Calculated properties

When MgNi2Ta (P4/mmm, #123) is calculated with r²SCAN, the energy width ΔE of the hyperbolic window is 0.00 eV and the mean imaginary part of the interband dielectric function from 800 to 2500 nm is 37.
We ran r²SCAN on CuLaRu (Imma, #74) and found that its energy width ΔE of the hyperbolic window is 0.00 eV and its mean imaginary part of the interband dielectric function from 800 to 2500 nm is 39.
When InMg3Sr2 (R-3m, #166) is calculated with r²SCAN, the energy width ΔE of the hyperbolic window is 0.00 eV and the mean imaginary part of the interband dielectric function from 800 to 2500 nm is 37.
We ran r²SCAN on Ba4In3Zn (P4/mmm, #123) and found that its energy width ΔE of the hyperbolic window is 0.00 eV and its mean imaginary part of the interband dielectric function from 800 to 2500 nm is 26.
We ran r²SCAN on In4RhYb (Pmma, #51) and found that its energy width ΔE of the hyperbolic window is 0.00 eV and its mean imaginary part of the interband dielectric function from 800 to 2500 nm is 31.
We ran r²SCAN on MgPt2YZn2 (P-3m1, #164) and found that its energy width ΔE of the hyperbolic window is 0.00 eV and its mean imaginary part of the interband dielectric function from 800 to 2500 nm is 35.
When N3STi4 (P63/mmc, #194) is calculated with r²SCAN, the energy width ΔE of the hyperbolic window is 0.00 eV and the mean imaginary part of the interband dielectric function from 800 to 2500 nm is 48.
We ran r²SCAN on Cu6GeZn2 (P-1, #2) and found that its energy width ΔE of the hyperbolic window is 0.00 eV and its mean imaginary part of the interband dielectric function from 800 to 2500 nm is 50.
We ran r²SCAN on PdScZn11 (C2/m, #12) and found that its energy width ΔE of the hyperbolic window is 0.00 eV and its mean imaginary part of the interband dielectric function from 800 to 2500 nm is 47.
When Cu15PtZn4 (P4/mmm, #123) is calculated with r²SCAN, the energy width ΔE of the hyperbolic window is 0.00 eV and the mean imaginary part of the interband dielectric function from 800 to 2500 nm is 27.
When BaPd4Ga6 (P-6m2) is calculated with r²SCAN, the energy width ΔE of the hyperbolic window is 0.00 eV and the mean imaginary part of the interband dielectric function from 800 to 2500 nm is 55.
We ran r²SCAN on Sc5MgNi6 (Immm) and found that its energy width ΔE of the hyperbolic window is 0.00 eV and its mean imaginary part of the interband dielectric function from 800 to 2500 nm is 21.
We ran r²SCAN on CaCoPt2Si2 (Cmmm, #65) and found that its energy width ΔE of the hyperbolic window is 0.00 eV and its mean imaginary part of the interband dielectric function from 800 to 2500 nm is 20.
We ran r²SCAN on Pd6Sb2Si (P-62m, #189) and found that its energy width ΔE of the hyperbolic window is 0.00 eV and its mean imaginary part of the interband dielectric function from 800 to 2500 nm is 32.
When CuIn4S8Sn (R3m, #160) is calculated with r²SCAN, the energy width ΔE of the hyperbolic window is 0.00 eV and the mean imaginary part of the interband dielectric function from 800 to 2500 nm is 1.3.
When Hf5MnRh4 (P4/mmm) is calculated with r²SCAN, the energy width ΔE of the hyperbolic window is 0.00 eV and the mean imaginary part of the interband dielectric function from 800 to 2500 nm is 23.